DFT results

Calculations on an O atom (bonded to 1 Si at 1.69 Å and 3 Hf at 2.28 to 2.50 Å; bonded to the added Si; 4.2 Å into the monoclinic HfO2(010) from the electrode's outer plane) at Si on Hf's site (3.6 Å into the monoclinic HfO2(010) from the electrode's outer plane) in a stack of stack of HfO2 (monoclinic, (010) orientation) between TiN(001) electrodes with its oxygen content raised by 3.7 atoms/nm² with PBEsol ΔSCF on r2SCAN geometries (remark: atoms' shifts narrowly missed their lab check; one small model of the interface; includes a wider rearrangement of the stack) yield a ΔBE (O 1s, same atom, with defect minus without) of 0.76 eV, an O 1s chemical shift due to initial-state effects, relative to the same atom in the defect-free system of 0.49 eV and a final-state contribution to the O 1s core-level shift relative to the same atom without the defect of 0.27 eV.
With rev-vdW-DF2, we obtain for the reaction Al(C2H5)2(EtCp)* → Al(C2H5)(EtCp)* + C2H5* on Al-terminated RuAl(100) (remark: this method missed its lab check; an adsorbate's ring lies on the surface, and has nearly left its metal) an intrinsic activation energy of the surface step, from the adsorbed reactant of 0.75 eV.
Calculations on Bi replacing S in cubic Zn4SeS3 [P-43m] (an ordered alloy, with the pure elements as reservoirs) with r2SCAN with HSE06 band edges (remark: not checked against measurements) yield a formation energy ΔEf with the Fermi level at the center of the bandgap of 3.89 eV and an energetically most favorable charge state, Fermi level halfway between VBM and CBM of 0.00 e.
With HISS, we obtain for O replacing N in wurtzite AlN [P63mc] (net spin 0 μB at charge +1 and 1 μB at charge 0) (remark: one charge is never the lowest (negative U); from an extrapolated curve; such values missed their lab check) a relaxation energy in charge state 0, from the equilibrium geometry of charge state +1 of 1.46 eV and a dimensionless Huang–Rhys coupling constant S for the defect relaxing in charge state 0 from its charge +1 geometry of 24.
Calculations on a Zn atom (bonded to 5 O and 1 H; to 6 O without the defect; 1.87 Å from the defect) at an O vacancy with one H 3.9 Å away (charge -1; as H on metal; the missing O was bonded to 1 Ga and 3 Zn; the metals nearest to the vacant site are Ga at 1.6 Å, Zn at 1.6 Å, Ga at 2.0 Å, Ga at 3.2 Å and Ga at 3.3 Å) in amorphous In-Ga-Zn oxide (In:Ga:Zn = 1:3:2) with LAK on r2SCAN geometries (remark: such values missed their lab check; a learned potential made the glass; it may ionize in a larger cell; metals trap two of the electrons, and in HSE06 such forms are almost never as stable as charge +1) yield a nuclear quadrupole coupling constant C_Q of ⁶⁷Zn of 10.5 MHz.
With PBEsol (partly with r2SCAN force constants) + T-matrix, we obtain for an In substitutional in diamond cubic Si [Fd-3m] (charge -1) (remark: not checked against measurements) a lowest resonant phonon-scattering frequency, sharp or broad, from the scattering phase shifts of 2.2 THz.
With HSE06 on r2SCAN geometries, we obtain for a Zn atom (bonded to 4 O and 1 H; to 4 O without the defect; 1.71 Å from the defect) at an O vacancy with one H 3.0 Å away (charge -1; as H on metal; the missing O was bonded to 1 In and 2 Zn; the metals nearest to the vacant site are In at 1.5 Å, Zn at 1.7 Å, Zn at 2.6 Å, Ga at 3.1 Å and Zn at 3.1 Å) in amorphous In-Ga-Zn oxide (In:Ga:Zn = 1:1:4) (remark: such values missed their lab check; a learned potential made the glass; metals trap two of the electrons, and in HSE06 such forms are almost never as stable as charge +1; the sign means little, as η is near 1) a nuclear quadrupole coupling constant C_Q of ⁶⁷Zn of -11.6 MHz.
Calculations on the gas-phase dissociative electron attachment e⁻ + Sn(OEt)4 → Sn(OEt)3 + OEt⁻ with r2SCAN-D4//ωB97X-D3(BJ) (remark: not checked against measurements) yield a reaction threshold energy from thermochemistry at 0 K of 1.36 eV.
Calculations on the etch step (*C)3Si• + IF5(g) → (*C)3SiF + IF4(g) (the dangling bond taking F from IF5) on (0001) face of 4H-SiC with one hydrogen atom bonded to every surface silicon atom (0.98 nm² cell) with HSE06-D3(BJ)//r2SCAN+rVV10 (remark: on the hexagonally stacked one of this polytype's two terraces) yield a calculated pre-reaction bandgap of the thin slab with surface states of 2.21 eV, an energy of the highest occupied state of the initial slab, referenced to vacuum of -5.63 eV, a LUMO level of the slab before the etch step (E_vac = 0) of -3.42 eV, a calculated thin-slab band gap including surface states after the reaction step and removal of any gaseous product of 3.42 eV, a highest occupied eigenvalue of the reacted slab, referenced to the vacuum level, with no gas-phase products present of -6.71 eV and an E_LUMO − E_vac of the slab (after the step, any gaseous product desorbed) of -3.29 eV.
With HSE06, we obtain for a Sb-on-Ga antisite in zinc-blende GaSb [F-43m] (in its lowest form at each charge) (remark: not checked against measurements) an E(0/+) - E_VBM of 0.63 eV, a pressure dependence of the (+1/0) level above EV, d(ET − EV)/dP of 18 meV/GPa and a linear pressure coefficient of E_CBM − ε(+1/0) of 135 meV/GPa.
Calculations on an ordered monolayer of the aminosilane C10H17NSi (O-H* + R-SiMe2(NMe2) → O-SiMe2R* + HNMe2, R = phenyl) on hydroxylated rutile SnO2(110), with 4.7 terminal OH and 4.7 bridging OH per nm² with optB88-vdW on rev-vdW-DF2 geometries (remark: this kind of calculation missed its lab check; sensitive to the slab's thickness) yield a preferred areal density based on per-molecule energy (2.33 versus 3.11) of 2.33 molecules/nm².
Calculations on SiH3CH3* → CH3* + SiH3* on C54-TiSi2(111) (Si-terminated) with 10.3 Cl/nm² preadsorbed (1.36 nm² cell) with harmonic transition-state theory on RPBE//rev-vdW-DF2 (remark: the layer has a lower arrangement that the search missed; the barrier may be too high, as the path starts above the reactants' lowest state; the surface itself rearranges; counts from the reactant's rearranged layer; the top may be too high, as its layer is in a higher form than the reactant's; may include a further rebuilding of the surface) yield a common logarithm of the reaction probability per surface collision from the gas phase at 300 °C, layer blocking not included of -41.5.
Calculations on the acetic acid-aided breaking of the Si-N bond in Si(NHSiH3)2F-NHSiH3, a cluster representing silicon nitride, by water in aqueous solution (3 further explicit waters, etchant at 1 mol/L, associative path) with B3LYP-D4/C-PCM (remark: this method missed its lab check; ωB97M-V's Si-N barriers are far below those from measured etch rates) yield a free energy difference at 25 °C between the two points that fix the ωB97M-V barrier (upper minus lower) of 47.1 kJ mol⁻¹.
With r²SCAN, we obtain for Mo replacing Nb in tetragonal Nb4N3 (niobium nitride) [I4/mmm] (the lowest of the inequivalent sites) a Bader charge on Mo of 0.80 e, a local magnetic moment on Mo of 0 μ_B, a V_rel of -2.0 Å3 and a closest Mo-N contact of 2.14 angstrom.
Calculations on grain boundary diffusion of C along the Σ7 (321)[-111] symmetric tilt boundary in fcc Cu with GGA-PBEsol (remark: the same calculation in r2SCAN missed its lab check) yield an excess energy of C on a substitutional site over the most favorable C configuration there of 0.34 eV and a relative energy of interstitial C, referenced to the most stable C state there of 0.00 eV.
With optB88-vdW//rev-vdW-DF2, we obtain for the reaction SiH3CH3* → CH3* + SiH3* on Si-terminated CoSi2(111) precovered with 16.1 Si per nm² (1.12 nm² cell) (remark: the same calculation in rev-vdW-DF2 missed its lab check on clean surfaces' barriers) an intrinsic activation energy of the surface step, from the adsorbed reactant of 1.59 eV, a reverse Ea relative to isolated adsorbed products of 2.57 eV, an Ea,app (from the gas-phase reactant) of 1.27 eV and a transition-state energy relative to that on the clean surface, both referenced to the gas phase of -0.19 eV.
With r²SCAN, we obtain for an O atom (of a hydroxyl; neighbours Ga at 1.86 Å (which has 4 O), Ga at 1.95 Å (5 O); H at 1.009 Å; 1.01 Å from the defect) at interstitial H (charge +1; as a hydroxyl; nearest metals Ga at 2.4 Å, Ga at 2.4 Å, Ga at 2.6 Å, Ga at 2.7 Å and Ga at 3.4 Å) in a-Ga2O3 (remark: such values missed their lab check; a learned potential made the glass) a ¹⁷O quadrupole coupling constant (C_Q) of 5.53 MHz and a quadrupole asymmetry parameter η of 0.57.
With LAK ΔSCF on r2SCAN geometries, we obtain for an O atom (of a hydroxyl; neighbours Zn at 2.02 Å (which has 4 O), Zn at 2.09 Å (4 O), In at 2.33 Å (6 O); H at 0.967 Å; 0.97 Å from the defect) at interstitial H (charge +1; as a hydroxyl; nearest metals Zn at 2.4 Å, Zn at 2.5 Å, Zn at 2.5 Å, In at 2.8 Å and Zn at 2.9 Å) in a-In-Zn-O (cation ratio In:Zn = 2:1) (remark: a learned potential made the glass; without the cell's charged background, about 0.2 eV higher per unit of positive charge) a ΔEB(O 1s) with respect to the pristine-film O average of 2.20 eV.
With RPBE//rev-vdW-DF2, we obtain for the reaction Ru(PhEt)(chd)* → Ru(chd)* + PhEt* on Ru(0001) precovered with 3.8 NH per nm² (1.59 nm² cell, PhEt: ethylbenzene, chd: 1,3-cyclohexadiene) (remark: the reactant is unbound in this method, so this means little) an intrinsic activation energy of the surface step, from the adsorbed reactant of 1.30 eV.
With HISS, we obtain for H_i near the a-HfO2/1L-WS2 interface (0.4 Å into the monolayer WS2 from interface 1, bonded to 1 O at charge +1, bonded to 1 Hf at charge -1) (remark: one site in one model; a metastable level in HSE06; its depth differs with its charge; the same calculation in HSE06 missed its lab check) a trap energy above the valence band of 1L WS2, 0/-1 transition of 0.74 eV.
With r²SCAN, we obtain for Si-for-Ta substitution in the TiN(001)/a-Ta2O5/TiN(001) stack (excess O: 5.2 nm⁻²) (2.7 Å from the electrode's outer plane at interface 1, at a site bonded to 1 N + 6 O, 8.6×10¹³ per cm²) (remark: one site in one model) a Bader charge transfer from defect to electrode, in electrons gained by the electrode of -0.48, a minimum bond length at the Si atom (Si–O bond) of 1.650 angstrom and a silicon Bader charge of 3.32 e.
With r2SCAN with semicore states, we obtain for the 60 Ga atoms in a-Ga-Zn-O (cation ratio Ga:Zn = 5:1) (defect-free, quenched sample 8) (remark: such values missed their lab check; a learned potential made the glass) an absolute gallium-71 quadrupolar coupling C_Q averaged over all gallium atoms of 16.6 MHz, a mean absolute ⁷¹Ga quadrupolar coupling constant C_Q over the 33 sites coordinated by 4 O atoms of 16.6 MHz and a mean absolute ⁷¹Ga quadrupolar coupling constant C_Q over the 25 sites coordinated by 5 O atoms of 16.4 MHz.
With r2SCAN+rVV10, we obtain for the ligand transfer F* + SiBr4 → Br* + SiFBr3, which hands Br to a top Al atom (originally bonded to 3 O and 3 F) on fluorinated α-Al2O3(0001) with 15.3 F/nm² (1.37 nm² cell) (remark: a surface atom is also pulled from its site; the product has a lower form) a ZPVE correction to ΔE_rxn (separated products relative to separated reactants) of -0.01 eV.
Calculations on the bond scission of adsorbed CH3C(CH2)(CH3)NH2 that gives CH3C(CH2)2NH2* and H* on platinum (111) with rev-vdW-DF2 yield a TS C···H distance (bond cleavage) of 1.45 angstrom, an imaginary frequency of the transition state (magnitude, rigid slab) of 893 1/cm, a net atomic Bader charges summed over the adsorbate in the transition state of 0.29 e and a ZPE correction to the forward barrier of -0.13 eV.